Simulation summary

crystal	case	method	remark	increase in potential energy at t = 151.44 fs [eV]	increase in potential energy at t = 198.04 fs [eV]	increase in potential energy at t = 262.64 fs [eV]	increase in potential energy at t = 310.01 fs [eV]	increase in potential energy at t = 361.48 fs [eV]
initially bare amorphous HfO2, then modified (O replaced by 2 F: 2.5 per nm²)	recoil ejection of HfF from the surface, kick along the outward normal to the group HfF as a whole with ligands that it shared with its neighbours, which has 3 Hf-O, 3 Hf-F and 1 F-Hf bonds to the surface and whose Hf lies 2.83 Å below the highest atom, 1.19 nm² cell at 0 K, one trajectory after a recoil of 17.96 eV	r2SCAN molecular dynamics	may be off, as the trajectory didn't conserve energy well; a learned potential made the glass	13.28	12.57	13.89	13.35	12.12